Calculated properties

Formula	Space group	Case	Functional	Remark	Result	experimental value
NbW₃S₄Se₄	Imm2	[001] axis strained uniaxially by +2%	GFN1-xTB (tight binding)	-	mean atomic volume 17.8 Å³ per atom	-
NbMoN₂	P6̄m2	-	PBEsol+DMFT	-	maximum dynamically screened moment of a d shell in the paramagnetic state 0.078 Bohr magnetons; max. instantaneous d moment 1.677 Bohr magnetons; quasiparticle mass enhancement 1/Z 1.102	-
ZrW₄Se₁₀	P3̄m1	-	r2SCAN+rVV10	-	mean atomic volume 21.4 Å³ per atom	-
lead metastannate (PbSnO₃)	C2/m	(001)-plane biaxial strain: -1.5%	r2SCAN+rVV10	-	lattice parameter a 14.02 Å; length of lattice vector b 3.201 Å; lattice constant c 7.647 Å; volumetric mass density 8.321 g/cc; nearest-neighbor distance averaged over all atoms 2.097 Å; shortest center-to-vertex distance in the Sn coordination polyhedron 2.038 Å	unstrained PbSnO3 (phase not stated): density = 8.1 g/cm³
BeCu₂ZrS₄	Ama2	-	DFT (r2SCAN)	-	energy relative to the ordered I4̄2m structure -27.91 meV per atom	-
Hf₂CN	P4/nmm	-	hybrid DFT (HSE06)	-	calculated E_gap 0.00 eV	-
RhPS	Pmn2₁	-	PET-MAD-S 1.6 (machine-learned potential)	-	ΔEf -0.83 eV atom⁻¹	-
ZrRuCoGe	P-43m	-	MACE-MPA-0 (machine-learned potential)	-	isotropic aggregate VS 2.542 km/s; elastic Debye temperature θD 348.5 K	-
rhombohedral LaGaO3	R-3c	-	DFT (PBEsol)	-	low-frequency dielectric constant 34.5	LaGaO3 (orthorhombic perovskite, Pnma): static permittivity = 26
NbCo₂	P6₃/mmc	(0001)-plane biaxial strain: -0.8%	DFT (PBEsol)	-	lattice parameter a 4.674 Å; lattice constant c 7.700 Å; volumetric mass density 9.611 g/cc; nearest-neighbor distance averaged over all atoms 2.465 Å; shortest center-to-vertex distance in the Co coordination polyhedron 2.322 Å; largest Co–ligand distance in the first coordination shell 2.356 Å	-
Fe₃Co₃Ni	I4mm	(110)-plane biaxial strain: +2.4%	SevenNet-l3i5 (machine-learned potential)	doubtful: it relaxed to a cell whose proportions differ from the given one's by over 8%	strain energy 12.71 meV per atom; average in-plane stress (tensile positive) 6.987 GPa	-
K₃MnCl₅	I4/mcm	AFM stacking of FM (101) layers	hybrid DFT (HSE06)	-	magnetic moment per atom 0.00 Bohr magnetons per atom	-